With transition-state theory on ωB97M-V//r2SCAN+rVV10, we obtain for the etch step (*CH2)(*O)2SiF + H2O(g) → (*O)2SiF(OH) + *CH3 (H2O breaking the Si-C back bond; CH2 in place of one of the site's O neighbours) on hydroxylated α-cristobalite SiO2(101) surface with a single-silanol density of 4.9 OH/nm² (1.63 nm² cell) (remark: r2SCAN+rVV10 missed its lab check on barriers) a log10(rate/s⁻¹) per free site, from the gas at 1 Torr and 25 °C of -31.8, a log10(rate/s⁻¹) per free site, from the gas at 1 Torr and 250 °C of -17.4, a log10(rate/s⁻¹) per free site, from the gas at 1 Torr and 600 °C of -9.6, a log10 k_ads→TS (s⁻¹) at 25 °C, adsorbed state as reactant of -29.1, a log10 k_ads→TS (s⁻¹) at 250 °C, adsorbed state as reactant of -11.3 and a log10 k_ads→TS (s⁻¹) at 600 °C, adsorbed state as reactant of -1.9.

Calculations on Ni on In's site in In3AlAs4 (space group P-43m) (an ordered alloy, with the pure elements as reservoirs) with HSE06 (remark: a hybrid suits this metal reservoir poorly; not checked against measurements) yield an energy of defect formation with the Fermi level at the gap centre of 1.12 eV, a thermodynamically stable charge state at E_F = E_VBM + E_g/2 of -1 e, a formation energy in the 0 charge state with the Fermi level at the valence band maximum of 1.58 eV and a formation energy in the -1 charge state with the Fermi level at the valence band maximum of 1.64 eV.

With r2SCAN+rVV10//rev-vdW-DF2, we obtain for CH3CH(CH3)CH3 adsorbed on the N-terminated (10-11) surface of ε-TaN (remark: the same calculation in rev-vdW-DF2 missed its lab check) an adsorption energy ΔE_ads (exothermic negative) of -0.82 eV and a formation energy relative to CH4(g) and H2(g) of 1.33 eV.

Calculations on Co incorporated on the Al sublattice in alpha-aluminium oxide (space group No. 167) (in its lowest form at each charge) with HSE06 (remark: not checked against measurements) yield a (0/+) level relative to the valence band maximum of 1.12 eV, a pressure coefficient of the (+1/0) charge transition level with respect to the valence band edge of 0 meV/GPa and a linear pressure coefficient of E_CBM − ε(+1/0) of 52 meV/GPa.